Simulation summary

* rhombohedral Ag₄SrSb₂ in No. 166: r2SCAN+rVV10 ρ 7.86 g cm⁻³, energy relative to competing phases 16 meV/atom, E_coh 3.24 eV atom⁻¹, N(EF) 0.14 per eV per atom
* orthorhombic Be₂VTi₅B₁₀ in No. 38: r2SCAN formation energy per atom -0.93 eV atom⁻¹
* rhombohedral Hf₄Y₂NaC₂N₅ in No. 166: PBEsol ρ 9.26 g cm⁻³, energy relative to competing phases 110 meV/atom
* ReRu2IrSi6 in Pbcn: r2SCAN ρ 8.86 g cm⁻³, energy relative to competing phases 89 meV/atom, E_coh 6.03 eV atom⁻¹
* tetragonal PtOsZr₂Sb₂ in No. 122: r2SCAN formation energy per atom -0.93 eV atom⁻¹
* hexagonal NiMg₄O₅ in No. 194: r2SCAN+U Debye average elastic wave velocity (vm) 6.01 km s⁻¹, maximum sound velocity over all directions 9.41 km s⁻¹, minimum sound velocity over all directions 5.13 km s⁻¹, polycrystalline specific acoustic impedance ρv_L 38.0 MRayl, κ_min (Cahill, 300 K) 1.68 W/m-K
* trigonal TiZr₅N₆ in No. 164, compare: mixture: RPBE GGA-RPBE atomic volume 11.90 Å3/atom, E_form (GGA-RPBE) -1.520 eV atom⁻¹
* TiPtSi in F-43m: HSEsol mean atomic volume 16.4 Å3/atom